Computed values

As2BaIr2(100) surface (space group I4/mmm), 4.0 Å thick
functional: PBEsol
surface energy: 1.05 J/m^2

Pd9Ta2Zn (space group P4/mmm), neutral Ta vacancy (V(Ta)), 24 atoms per supercell
functional: PBEsol
density of states N(E) averaged over approximately E_F ± 0.4 eV: 0.658 states/eV per atom